Simulation summary

According to HSE06 hybrid DFT, a C vacancy near the interface of nitrided SiO2 on the polar faces of 4H-SiC (1.3 Å into the 4H-SiC from interface 1, the Si face, (0001), of 4H-SiC against nitrided SiO2, at a site bonded to 4 Si) (remark: one site in one model; the defect moves or rebonds away from this site) has a net spin moment (charge state +2) of 0.00 μB and a shortest distance across the vacancy, Si-Si (charge state +2) of 3.07 Å.